{"formula": "SrZn(CN2)2", "sg": "Cmcm", "xc": "r2SCAN shifted to the HSE06 gap", "refractive index extrapolated to infinite wavelength": 1.86, "optical permittivity ε_opt": 3.47, "n at 589 nm": 1.90, "static electronic birefringence": 0.594, "birefringence (λ = 589 nm)": 0.642, "reciprocal dispersive power": 33}
{"formula": "ScInGe", "sg": "Cmcm", "xc": "r2SCAN", "incompressibility [GPa]": 76}